Computed values

* InP (F-43m) with Se on 6.25% of the P sites (1.2×10²¹ cm⁻³), periodic array of neutral dopants, at the undoped r2SCAN+rVV10 lattice, no spin-orbit coupling: TASK on r²SCAN geometries (remark: not checked against measurements; the sampled k-points may miss some valleys) Fermi level above the conduction band edge (undoped host with as many electrons in jellium) 0.865 eV
* SiGe (F-43m) with Sb on 1.56% of the Ge sites (3.7×10²⁰ cm⁻³), ordered alloy, periodic array of neutral dopants, at the undoped r2SCAN lattice, no spin-orbit coupling: TASK on r²SCAN geometries (remark: not checked against measurements) Fermi level above the conduction band edge (undoped host with as many electrons in rigid bands) 0.148 eV, density of states at the Fermi level (undoped host with as many electrons in rigid bands) 3.6e+21 per eV per cm³
* 2H-MoSe2 (P63/mmc) with Re on 3.12% of the Mo sites (5.0×10²⁰ cm⁻³), bulk layered crystal, periodic array of neutral dopants, at the undoped r2SCAN+rVV10 lattice, no spin-orbit coupling: LAK on r²SCAN+rVV10 geometries (remark: not checked against measurements) Fermi level above the conduction band edge (undoped host with as many electrons in rigid bands) 0.109 eV, density of states at the Fermi level (undoped host with as many electrons in rigid bands) 7.3e+21 per eV per cm³
* rhombohedral InGaZnO4 (R3m) with F substituting for 6.25% of the O (3.1×10²¹ dopants per cm³), crystal with Ga and Zn in separate layers, periodic array of neutral dopants, site beside 1 Ga and 3 Zn, at the undoped r2SCAN lattice, site symmetry 3m, no spin-orbit coupling: TASK on r²SCAN geometries (remark: not checked against measurements; another form is close in energy, and other methods may prefer it) Fermi level above the conduction band edge (undoped host with as many electrons in rigid bands) 1.899 eV, density of states at the Fermi level (undoped host with as many electrons in rigid bands) 3.3e+21 per eV per cm³
* Zr-doped β-Ga2O3 (C2/m, 4.17% of Ga sites substituted, 1.6×10²¹ cm⁻³), periodic array of neutral dopants, site beside 6 O, at the undoped r2SCAN lattice, site symmetry m, no spin-orbit coupling: LAK on r²SCAN geometries (remark: not checked against measurements) Fermi level above the conduction band edge 1.293 eV
* 4H-SiC (space group P6₃mc) in which As replaces 2.08% of the C atoms (1.0×10²¹ cm⁻³), periodic array of neutral dopants, site beside 4 Si (hexagonal), at the undoped r2SCAN lattice, site symmetry 3m, no spin-orbit coupling: LAK on r²SCAN geometries (remark: not checked against measurements; another form is close in energy, and other methods may prefer it) Fermi level above the conduction band edge (undoped host with as many electrons in jellium) 0.326 eV
* antimony-doped SnO2 (space group P42/mnm) with 4.17% of the tin substituted (1.1×10²¹ dopant atoms/cm³), periodic array of neutral dopants, at the undoped r2SCAN lattice, no spin-orbit coupling: DFT (r2SCAN) (remark: not checked against measurements) Fermi level above the conduction band edge (undoped host with as many electrons in rigid bands) 1.293 eV, density of states at the Fermi level (undoped host with as many electrons in rigid bands) 1.8e+21 per eV per cm³
* rhombohedral InGaZnO4 (R3m) with Ta substituting for 11.1% of the In (1.4×10²¹ dopants per cm³), crystal with Ga and Zn in separate layers, periodic array of neutral dopants, at the undoped r2SCAN lattice, no spin-orbit coupling: HSE06 on r²SCAN geometries (remark: not checked against measurements) Fermi level above the conduction band edge (undoped host with as many electrons in rigid bands) 1.896 eV, density of states at the Fermi level (undoped host with as many electrons in rigid bands) 3e+21 per eV per cm³
* 3C-SiC (F-43m) with Bi on 3.12% of the Si sites (1.5×10²¹ cm⁻³), periodic array of neutral dopants, at the undoped r2SCAN lattice, no spin-orbit coupling: HSE06 on r²SCAN geometries (remark: not checked against measurements) Fermi level above the conduction band edge (undoped host with as many electrons in jellium) 0.668 eV
* Sn-doped β-Ga2O3 (C2/m, 4.17% of Ga sites substituted, 1.6×10²¹ cm⁻³), periodic array of neutral dopants, site beside 6 O, at the undoped r2SCAN lattice, site symmetry m, no spin-orbit coupling: DFT (r2SCAN) (remark: not checked against measurements) Fermi level above the conduction band edge (undoped host with as many electrons in jellium) 1.364 eV
* R3m-structured InGaZnO4 with 7.7×10²⁰ Ge atoms per cubic centimeter in place of 6.25% of its In atoms, crystal with Ga and Zn in separate layers, periodic array of neutral dopants, at the undoped r2SCAN lattice, no spin-orbit coupling: LAK on r²SCAN geometries (remark: not checked against measurements) Fermi level above the conduction band edge 0.967 eV
* InGaZnO4 (R3m) with Ta on 6.25% of the In sites (7.7×10²⁰ cm⁻³), crystal with Ga and Zn in separate layers, periodic array of neutral dopants, at the undoped r2SCAN lattice, no spin-orbit coupling: LAK on r²SCAN geometries (remark: not checked against measurements) Fermi level above the conduction band edge (undoped host with as many electrons in jellium) 1.390 eV
* Si3Ge:P (space group P-4m2, 12.5% of Ge sites, [P] = 1.5×10²¹ cm⁻³), ordered alloy, periodic array of neutral dopants, at the undoped r2SCAN lattice, no spin-orbit coupling: DFT (r2SCAN) (remark: not checked against measurements; the sampled k-points may miss some valleys) Fermi level above the conduction band edge 0.536 eV
* P-substituted 3C-SiC (F-43m, 0.926% of the Si sublattice, dopant concentration 4.5×10²⁰ cm⁻³), periodic array of neutral dopants, at the undoped r2SCAN lattice, no spin-orbit coupling: DFT (r2SCAN) (remark: not checked against measurements) Fermi level above the conduction band edge (undoped host with as many electrons in rigid bands) 0.305 eV, density of states at the Fermi level (undoped host with as many electrons in rigid bands) 2.3e+21 per eV per cm³
* Zn-site-doped ZnO (P63mc, [Al]/([Al]+[Zn]) = 2.78%, N_Al = 1.2×10²¹ cm⁻³), periodic array of neutral dopants, at the undoped r2SCAN lattice, no spin-orbit coupling: LAK on r²SCAN geometries (remark: not checked against measurements) Fermi level above the conduction band edge (undoped host with as many electrons in jellium) 1.185 eV
* Fd-3m Ge_(1−x)Bi_x with x = 1.56% (6.8×10²⁰ substitutional Bi atoms per cm³), periodic array of neutral dopants, at the undoped r2SCAN lattice, no spin-orbit coupling, conduction band edge taken at L: LAK on r²SCAN geometries (remark: not checked against measurements; the sampled k-points may miss some valleys) Fermi level above the conduction band edge (undoped host with as many electrons in jellium) 0.374 eV
* F-43m InP containing 3.1×10²⁰ cm⁻³ of Se_P defects (1.56% of P sites), periodic array of neutral dopants, at the undoped r2SCAN+rVV10 lattice, no spin-orbit coupling: DFT (r2SCAN) (remark: not checked against measurements; the sampled k-points may miss some valleys) Fermi level above the conduction band edge (undoped host with as many electrons in jellium) 0.819 eV
* arsenic-doped SnO2 (space group P42/mnm) with 6.25% of the tin substituted (1.7×10²¹ dopant atoms/cm³), periodic array of neutral dopants, at the undoped r2SCAN lattice, no spin-orbit coupling: TASK on r²SCAN geometries (remark: not checked against measurements; the Fermi level is uncertain) Fermi level above the conduction band edge 1.249 eV
* F-43m InAs containing 2.8×10²⁰ cm⁻³ of Sn_In defects (1.56% of In sites), periodic array of neutral dopants, at the undoped r2SCAN+rVV10 lattice, no spin-orbit coupling: TASK on r²SCAN geometries (remark: not checked against measurements; the Fermi level is uncertain; the sampled k-points may miss some valleys) Fermi level above the conduction band edge 1.129 eV
* F-43m SiGe containing 7.3×10²⁰ cm⁻³ of P_Si defects (3.12% of Si sites), ordered alloy, periodic array of neutral dopants, at the undoped r2SCAN lattice, no spin-orbit coupling: LAK on r²SCAN geometries (remark: not checked against measurements) Fermi level above the conduction band edge 0.203 eV
* rhombohedral InGaZnO4 (R3m) with Al substituting for 11.1% of the Zn (1.4×10²¹ dopants per cm³), crystal with Ga and Zn in separate layers, periodic array of neutral dopants, at the undoped r2SCAN lattice, no spin-orbit coupling: HSE06 on r²SCAN geometries (remark: not checked against measurements) Fermi level above the conduction band edge 1.362 eV
* Si3Ge:P (space group P-4m2, 4.17% of Si sites, [P] = 1.5×10²¹ cm⁻³), ordered alloy, periodic array of neutral dopants, site beside 4 Si, at the undoped r2SCAN lattice, site symmetry -42m, no spin-orbit coupling: LAK on r²SCAN geometries (remark: not checked against measurements; another form is close in energy, and other methods may prefer it; the sampled k-points may miss some valleys) Fermi level above the conduction band edge 0.458 eV
* Zn-site-doped ZnO (P63mc, [Si]/([Si]+[Zn]) = 2.78%, N_Si = 1.2×10²¹ cm⁻³), periodic array of neutral dopants, at the undoped r2SCAN lattice, no spin-orbit coupling: LAK on r²SCAN geometries (remark: not checked against measurements) Fermi level above the conduction band edge (undoped host with as many electrons in jellium) 1.653 eV
* heavily tellurium-doped 3C-SiC (F-43m, doping concentration 1.8×10²¹ cm⁻³, 3.7% Si-site substitution), periodic array of neutral dopants, at the undoped r2SCAN lattice, site symmetry -43m, no spin-orbit coupling: TASK on r²SCAN geometries (remark: not checked against measurements; another form is close in energy, and other methods may prefer it) Fermi level above the conduction band edge (undoped host with as many electrons in rigid bands) 1.134 eV, density of states at the Fermi level (undoped host with as many electrons in rigid bands) 5.6e+21 per eV per cm³
* Fd-3m Si_(1−x)As_x with x = 1.56% (7.7×10²⁰ substitutional As atoms per cm³), periodic array of neutral dopants, at the undoped r2SCAN lattice, no spin-orbit coupling: LAK on r²SCAN geometries (remark: not checked against measurements) Fermi level above the conduction band edge (undoped host with as many electrons in rigid bands) 0.233 eV, density of states at the Fermi level (undoped host with as many electrons in rigid bands) 6.1e+21 per eV per cm³
* heavily arsenic-doped 3C-SiC (F-43m, doping concentration 1.8×10²¹ cm⁻³, 3.7% Si-site substitution), periodic array of neutral dopants, at the undoped r2SCAN lattice, no spin-orbit coupling: LAK on r²SCAN geometries (remark: not checked against measurements) Fermi level above the conduction band edge (undoped host with as many electrons in rigid bands) 0.694 eV, density of states at the Fermi level (undoped host with as many electrons in rigid bands) 4.4e+21 per eV per cm³
* O-site-doped ZnO (P63mc, [Br]/([Br]+[O]) = 6.25%, N_Br = 2.6×10²¹ cm⁻³), periodic array of neutral dopants, at the undoped r2SCAN lattice, no spin-orbit coupling: HSE06 on r²SCAN geometries (remark: not checked against measurements; the Fermi level is uncertain) Fermi level above the conduction band edge 1.765 eV
* antimony-doped SnO2 (space group P42/mnm) with 6.25% of the tin substituted (1.7×10²¹ dopant atoms/cm³), periodic array of neutral dopants, at the undoped r2SCAN lattice, no spin-orbit coupling: HSE06 on r²SCAN geometries (remark: not checked against measurements) Fermi level above the conduction band edge (undoped host with as many electrons in jellium) 1.672 eV
* rhombohedral InGaZnO4 (R3m) with W substituting for 11.1% of the In (1.4×10²¹ dopants per cm³), crystal with Ga and Zn in separate layers, periodic array of neutral dopants, at the undoped r2SCAN lattice, site symmetry m, no spin-orbit coupling: HSE06 on r²SCAN geometries (remark: not checked against measurements; dopant states pin the Fermi level, so the carrier count is an estimate) Fermi level above the conduction band edge 0.503 eV
* N-site-doped GaN (P63mc, [O]/([O]+[N]) = 6.25%, N_O = 2.7×10²¹ cm⁻³), periodic array of neutral dopants, at the undoped r2SCAN lattice, no spin-orbit coupling: HSE06 on r²SCAN geometries (remark: not checked against measurements) Fermi level above the conduction band edge (undoped host with as many electrons in rigid bands) 1.897 eV, density of states at the Fermi level (undoped host with as many electrons in rigid bands) 3.6e+21 per eV per cm³
* β-Ga2O3 (C2/m) with Ge on 1.67% of the Ga sites (6.3×10²⁰ cm⁻³), periodic array of neutral dopants, site beside 4 O, at the undoped r2SCAN lattice, site symmetry m, no spin-orbit coupling: LAK on r²SCAN geometries (remark: not checked against measurements; another form is close in energy, and other methods may prefer it) Fermi level above the conduction band edge (undoped host with as many electrons in jellium) 0.820 eV
* crystalline InAs (F-43m) containing 6.25 Sn_In impurities per hundred In sites (1.1×10²¹ cm⁻³), periodic array of neutral dopants, at the undoped r2SCAN+rVV10 lattice, no spin-orbit coupling: HSE06 on r²SCAN geometries (remark: not checked against measurements; the sampled k-points may miss some valleys) Fermi level above the conduction band edge 1.439 eV